Computed values

[r2SCAN+rVV10//rev-vdW-DF2] reaction (Cp)* → cyclo[CCHCHCHCH]* + H* on Si-terminated C54-TiSi2(111) (remark: the same calculation in rev-vdW-DF2 missed its lab check; the surface itself rearranges): activation barrier relative to the adsorbed reactant = 1.08 eV
[rev-vdW-DF2] a single Ta adatom on bare TiN(111), ending in Ti (remark: the same calculation in r2SCAN+rVV10 missed its lab check on barriers): Ea for hopping along the fast-diffusion direction = 0.217 eV
[CCSD(T)//PBE0-D3(BJ)] the gas-phase reaction SnCl3(NHiPr) → SnCl3 + NHiPr (remark: not checked against measurements): bond dissociation enthalpy at 298 K = 287.8 kJ/mol
[optB88-vdW//rev-vdW-DF2] the reaction RuO(OH)* → RuO2* + H* on Ru(0001) (remark: this method puts whole depositions too far uphill): reaction energy at infinite separation of the adsorbed species = 0.01 eV
[LAK on r2SCAN geometries] amorphous InGaZnO4 of low density (5.53 g/cm³), In atom (with a share of the trapped electrons; neighbours O at 2.02, 2.21 and 2.32 Å; nearest metal Zn at 2.43 Å; 2.98 Å from the defect) at an O vacancy holding one H (charge -1; as H on metal; the missing O was bonded to 3 In and 1 Ga; nearest metals Ga at 1.9 Å, In at 2.6 Å, In at 2.7 Å, In at 3.1 Å and Ga at 3.2 Å) (remark: such values missed their lab check, which had only other elements; a learned potential made the glass; metals trap two of the electrons, and in HSE06 such forms are almost never as stable as charge +1; includes a lasting rearrangement of the glass): ¹¹⁵In nuclear quadrupole coupling constant (C_Q) = -579 MHz, ηQ = 0.17
[r2SCAN+rVV10] RuO4 at the H-terminated 4H-SiC(0001) surface, one H atom per topmost Si, coverage 1.02 per nm², reacted: split into RuO (on C and Si) and 3 × OH (with H from the surface, on Si), 3 Ru-O bonds opened (remark: not checked against measurements; other products may be lower): E_ads for reactive adsorption from the gas phase (negative if exothermic) = -4.54 eV
[optB88-vdW//r2SCAN+rVV10] a-HfO2 with a surface OH coverage of 6.7 per nm², reaction Ru(tmm)(CO)3 → Ru(tmm)(CO)2* + CO (Ru(tmm)(CO)3 = tricarbonyl(trimethylenemethane)ruthenium) at a full inhibitor layer of trimethoxy(propyl)silane (bound by Si(nPr)(OMe)3 + H* → SiC5H13O2* + CH4O; 2.5 per nm²), less one molecule per cell,, in-plane cell area 1.19 nm² (remark: not checked against measurements; one patch of a glass that a learned potential made): transition-state energy referenced to the reactants at infinite separation = 1.13 eV, activation barrier relative to the adsorbed state = 2.03 eV, change in transition-state energy due to the inhibitor (inhibited − uninhibited, most favorable site on each) = 0.56 eV, reaction energy to the adsorbed products, relative to the separated reactants = 0.91 eV, ΔE, separated reactants → separated products = 1.08 eV
[r2SCAN meta-GGA] CoAl (Pm-3m), F trapped at a vacancy of Al, F next to 4 Al and 1 Co, one Co atom moved from its own site to a site of Al (remark: run without spin, though r2SCAN would give the crystal moments): Bader charge on F = -1.01 e, F Bader volume = 9.5 Å³
[transition-state theory with Eckart tunneling on r2SCAN-D4//ωB97X-D3(BJ)] the gas-phase silylation Ir(EtCp)(cod) + SiH4 → Ir(SiH3)(cod) + EtCpH, EtCpH: 1-ethylcyclopentadiene, cod: 1,5-cyclooctadiene (remark: not checked against measurements): log₁₀ of the second-order rate constant (cm³ molecule⁻¹ s⁻¹) in the infinite-pressure limit at 100 °C = -32.3, log₁₀ of the second-order rate constant (cm³ molecule⁻¹ s⁻¹) in the infinite-pressure limit at 200 °C = -26.8, log₁₀ of the second-order rate constant (cm³ molecule⁻¹ s⁻¹) in the infinite-pressure limit at 300 °C = -23.9, log₁₀ of the second-order rate constant (cm³ molecule⁻¹ s⁻¹) in the infinite-pressure limit at 400 °C = -22.3
[rev-vdW-DF2//r2SCAN+rVV10] methylated amorphous SiO2 (a model of SiOCH), with 2.8 Si-CH3 and 1.4 OH per nm², reaction O-[C3H9Si]* + CoCp2 → O-Co(C5H5)* + [C3H9Si]C5H5 (CoCp2 = bis(cyclopentadienyl)cobalt) at a full inhibitor layer of (dimethylamino)trimethylsilane (bound by SiMe3(NMe2) + H* → SiC3H9* + C2H7N; 0.7 per nm²), 1.45 nm² cell (remark: not checked against measurements; its electronic state is in doubt; one patch of a glass that a learned potential made; the slab may have a lower form): ΔE, separated reactants → separated products = 2.41 eV
[rev-vdW-DF2] P adatom layer on NiAl(110) terminated by both Al and Ni atoms, slab cell with a surface area of 0.94 nm²: surface work function at 8.5 adsorbates/nm² = 5.30 eV, layer-averaged Bader charge of the adsorbates at a surface density of 8.5 nm⁻² = -0.60 e, surface work function at 10.7 adsorbates/nm² = 5.16 eV, layer-averaged Bader charge of the adsorbates at a surface density of 10.7 nm⁻² = -0.52 e, surface work function at 12.8 adsorbates/nm² = 4.89 eV, layer-averaged Bader charge of the adsorbates at a surface density of 12.8 nm⁻² = -0.39 e
[PBEsol ΔSCF on r2SCAN geometries] metal-insulator-metal stack of monoclinic (010) HfO2 with (001) TiN electrodes, O atom (bonded to 4 Hf at 2.13 to 2.46 Å and 1 Ti at 2.30 Å; 2.2 Å into the monoclinic HfO2(010) from the electrode's outer plane) in a stack (remark: atoms' shifts narrowly missed their lab check; one small model of the interface; the stack has a lower, rebuilt form; the shift's zero is unsure by a few tenths of an eV): EB − ⟨EB⟩ for O 1s (average taken in monoclinic HfO2(010), 3–5.5 Å from the metal) = 0.54 eV, initial-state contribution to the O 1s core-level shift relative to the mean line position 3 to 5.5 Å from the metal in monoclinic HfO2(010) = 0.96 eV, ΔBE_final-state(O 1s) (reference: mean line in m-HfO2(010), 3–5.5 Å from the metal) = -0.42 eV
[rev-vdW-DF2 with HSE06 band edges] α-aluminium trifluoride (R-3c), tungsten-on-aluminum substitution (W_Al), each chemical potential set to the energy per atom of the pure element (remark: not checked against measurements): energy of defect formation with the Fermi level at the gap centre = 6.89 eV, ground-state defect charge for EF − EV = Eg/2 = 1 e
[PBE0-D3(BJ)/SMD//B3LYP-D4 with 12 explicit outer waters] acid-base equilibrium [Ge(C2H4NO2)(OH)4]⁻ + H2O ⇌ H⁺ + [Ge(C2H4NO2)(OH)5]²⁻ in water, ligand, in any protonation state: glycinate (remark: the same calculation in ωB97M-V/SMD missed its lab check; the method's mean absolute error on like measurements is 2.2 log units): −log Ka at 25 °C = 14.7
[ωB97M(2) with measured sublimation enthalpies and rev-vdW-DF2's formation energy of the solid] reaction Ta(CH3)3Cl2(g) + 6 SiH3Cl(g) → TaSi2(s) + 3 SiH2Cl2(g) + SiCl2(g) + 9/2 H2(g) + 3 CH4(g) (remark: the same calculation in ωB97M-V missed its lab check): change in enthalpy on reaction, ΔH, at 298 K = -2.84 eV
[ωB97M(2)//PBE0-D3(BJ)] gas-phase reaction ZrCp(NEt2)3 → ZrCp(NEt2)2 + NEt2 (remark: not checked against measurements): bond dissociation enthalpy at 298 K = 346.0 kJ/mol
[HSE06 on r2SCAN+rVV10 geometries] 2H-MoSe2:As (P63/mmc, [As] = 6.7×10²⁰ cm⁻³, 2.08% of Se sites), bulk layered host at its undoped r2SCAN+rVV10 lattice constants, regularly spaced neutral dopants, without spin-orbit effects (remark: not checked against measurements; the sampled k-points may miss some valleys): εv − εF = 0.305 eV, depth of EF below the CB edge = 1.593 eV
[transition-state theory on optB88-vdW//r2SCAN+rVV10 (no better than guessing on published processes)] clean W(110) surface versus an a-SiO2 surface with 4.1 OH groups per nm², initial uptake of methoxo(methyl)bis(methylcyclopentadienyl)hafnium with no inhibitor, under 10 Pa of precursor (remark: r2SCAN+rVV10 missed its lab check on sticking probabilities; first steps on ideal surfaces, not a film's selectivity; one patch of a glass that a learned potential made; the reference surface relaxed to a lower form; the slab has a lower form; this approach missed its lab check on selectivity; uptake on W(110) may be too high): log10[uptake rate on W(110) / uptake rate on SiO2] at 150 °C = 0.0, log10[uptake rate on W(110) / uptake rate on SiO2] at 250 °C = 0.0, log10[uptake rate on W(110) / uptake rate on SiO2] at 350 °C = 0.1
[r2SCAN+rVV10//rev-vdW-DF2] H–Si bond scission in adsorbed SiH to give adatoms on fluorine-precovered Mo(110) (10.7 F atoms/nm²), slab cell with a surface area of 1.12 nm² (remark: not checked against measurements; the layer rearranges into a higher form than its reference, and a lower one may exist; the layer has a lower arrangement that the search missed): reaction energy at infinite separation of the adsorbed species = -0.13 eV
[transition-state theory on PBEsol with r2SCAN+rVV10's prefactor] single Mo adatom on Cu(111) with Ge in a quarter of its top layer (remark: not checked against measurements; the added element's arrangement is assumed): jump rate per path along the easiest diffusion direction at 25 °C = 3.1e+10 s⁻¹, jump rate per path along the easiest diffusion direction at 100 °C = 7.2e+10 s⁻¹
[ωB97M-V/C-PCM//B3LYP-D4] Si-Si bond-breaking attack of OH⁻(aq) on the Si(OH)3-SiH3 cluster model of silicon, explicit solvation by 6 further H2O, 1 mol dm⁻³ etchant, by an associative mechanism (remark: this method missed its lab check): overall free-energy barrier ΔG‡ (25 °C, largest climb from the reactants or any earlier minimum) = 52.8 kJ/mol, log10 of the reaction rate per bond in 1/s from the Eyring equation at 25 °C with 1 M etchant = 3.5
[HSE06-D3//r2SCAN+rVV10] NH3 adsorbed on Si0.5Ge0.5(100) with OH on the Si and H on the Ge of each dimer, on alternate sides of the row, molecular adsorption, coverage 0.82 nm⁻² (remark: not checked against measurements; one random arrangement of the alloy): adsorption energy, negative when adsorption is favourable = -0.70 eV
[r2SCAN meta-GGA] Σ13[-111](431) symmetrical tilt grain boundary in FCC gold (remark: not checked against measurements; may depend on the cell's size): work of separation into two free surfaces = 1.72 J/m^2
[B3LYP-D4/C-PCM] third transition state in the aqueous cleavage of the Ge-O bond of Ge(GeH3)3-OH (a cluster model of germanium) by HF2⁻, 3 further explicit waters, etchant at 1 mol/L, associative path; at this point: Ge-O breaks and 2 H transfers: Ge–O distance to the leaving group = 2.125 Å, magnitude of the imaginary frequency ν‡ = 674 cm-1